DFT results

crystal	symmetry	system	functional	remark	result
MoHf2N3	P-6m2, no. 187	neutral N vacancy defect (VN) (site 2 of 3), 48-atom cell, from the pure elements	r2SCAN+D3(BJ)	doubtful: it includes the strain energy of another functional's geometry	defect formation energy 1.26 eV
CuCo7	R-3m, no. 166	substitutional Fe impurity at the Co site (FeCo) (site 4 of 4), 3.57% Fe	DFT (r2SCAN)	-	lattice parameter a 2.482 angstrom; lattice parameter c 49.14 angstrom; average bond length at the dopant site (12 nearest neighbors) 2.506 angstrom; lattice volume change on a per-atom basis 0.361 %
ZnAgTe2	I-42d, no. 122	(110) surface, 6.6 Å film	DFT-PBEsol	-	γ_surf 0.39 J/m2
VNb2Ta3C6	C2/m, no. 12	-	PET-OMat-S (machine-learned potential)	-	min. optical phonon freq. at Γ (imag. as negative) -76.00 cm-1
La2CdZnAs2O2	P-4m2	neutral O interstitial, 32-atom cell	hybrid DFT (HSE06)	-	calculated largest spacing between adjacent energy levels near the Fermi level 1.831 eV; calculated gap between the highest occupied and lowest unoccupied levels 1.831 eV
W3NbSi8	P4/mmm, no. 123	neutral W vacancy defect (VW) (site 2 of 2), 48-atom cell	DFT (r2SCAN)	-	density of states N(E) averaged over approximately EF ± 0.4 eV 0.216 states/eV per atom
Ni5PtAl2	I4/mmm	-	PET-OMat-S (machine-learned potential)	-	Debye characteristic temperature from elastic data 434.5 K
AgAu4Pd4	I4/mmm, no. 139	-	DFT (r2SCAN)	-	density of states N(E) averaged over approximately EF ± 0.2 eV 0.522 states/eV per atom
SnGe2	Imma, no. 74	-	DFT (r2SCAN)	-	lattice parameter a 4.205 angstrom; b lattice parameter 12.71 angstrom; lattice parameter c 5.992 angstrom; mass per unit volume 5.475 g cm⁻³; average distance from each atom to its closest neighbor 2.529 angstrom; shortest distance between non-H atoms 2.469 angstrom
NiBi (nickel bismuthide)	Cmcm, no. 63	(100) surface, 5.5 Å film	DFT (r2SCAN)	-	average distance from each atom to its closest neighbor 2.610 angstrom; distance between the top and bottom atomic planes of the slab 3.588 angstrom; shortest interatomic contact 2.506 angstrom
Rb2Co2NiS4	Fmmm	Au substituting for Ni, 1 in 4	DFT-PBEsol	-	ΔE_sub 1.51 eV
PdRb2F3Br	Amm2, no. 38	(110) surface, 3.6 Å film	vdW-DF-C09	doubtful: it includes the strain energy of another functional's geometry	γ_surf 0.31 J/m2